Computed values

We ran DFT (r2SCAN) on substitution of Si by As at the coherent interface formed by C54 TiSi₂(001) and the O-terminated (0001) surface of α-quartz SiO₂ (0.59 nm² per solute atom, 1:1 coincidence of surface unit cells, 0.1° in-plane rotation, strain in SiO₂ of -2.9% and -3.4%, a-axis shortest and c-axis longest) (remark: not checked against measurements; an idealized interface, with no sites tried inside the SiO2) and found that its segregation energy from a substitutional site in bulk TiSi2 (negative if bound) (most stable site) is -0.48 eV.

When S substituting for Ti at the coincidence interface of C54 TiSi2(001) with Ti-terminated TiN(111) (1.38 nm² per solute atom, 7:19 coincidence of surface unit cells, 4.2° in-plane rotation, strain in TiN of -3.1% and -3.6%, a-axis shortest and c-axis longest) is calculated with DFT (r2SCAN) (remark: not checked against measurements; an idealized interface, with no sites tried inside the TiN; may not be fully relaxed; the host has moments that may be an artifact; the interface was relaxed in a higher electronic state), the segregation energy from a substitutional site in bulk TiSi2 (negative if bound) (most stable site) is -3.37 eV.

When Al substituting for Ti at the coincidence interface of C54 TiSi2(001) with Si-terminated 3C-SiC(111) (0.59 nm² per solute atom, 3:7 coincidence of surface unit cells, 10.7° in-plane rotation, strain in SiC of 1.6% and 1%, a-axis shortest and c-axis longest) is calculated with DFT-PBEsol (remark: not checked against measurements; an idealized interface, with no sites tried inside the SiC), the segregation energy from a substitutional site in bulk TiSi2 (negative if bound) (most stable site) is -1.09 eV.

When Ti substituting for Si at the coincidence interface of C54 TiSi2(001) with bcc Ta(110) (substituting on the most compressed Si site, one antisite atom per 1.18 nm², matched at 6:15 surface cells, rotated by 10.7°, Ta strained by 1.6% and 0.2%, with a the shortest axis and c the longest) is calculated with DFT (r2SCAN) (remark: not checked against measurements; an idealized interface, with no sites tried inside the Ta), the segregation energy from a substitutional site in bulk TiSi2 (negative if bound) is -0.72 eV.

When Si substituting for Ti at the coincidence interface of C54 TiSi2(001) with Ru(0001) (one antisite atom per 0.79 nm², matched at 1:3 surface cells, rotated by 29.9°, Ru strained by 2% and 1.4%, with a the shortest axis and c the longest) is calculated with DFT-PBEsol (remark: not checked against measurements; an idealized interface, with no sites tried inside the Ru), the segregation energy from a substitutional site in bulk TiSi2 (negative if bound) (most stable site) is -2.47 eV.

When Cl on the Si site at the (011) twin boundary in C54 TiSi₂ (A = 1.13 nm² per solute, unit cell set with c > b > a) is calculated with RPBE (remark: not checked against measurements), the segregation energy from a substitutional site in bulk TiSi2 (negative if bound) (most stable site) is -0.10 eV.

We ran r2SCAN+rVV10 on B substituting for Si at the coincidence interface of C54 TiSi2(001) with two sheets of graphene (substituting for Si 2.3 Å from the interface plane, one solute atom per 0.59 nm², matched at 1:4 surface cells, rotated by 0.1°, graphene strained by -2.8% and -3.4%, with a the shortest axis and c the longest) (remark: not checked against measurements; an idealized interface, with no sites tried inside the graphene; the solute relaxes over 1 Å off that site) and found that its segregation energy from a substitutional site in bulk TiSi2 (negative if bound) is -0.45 eV.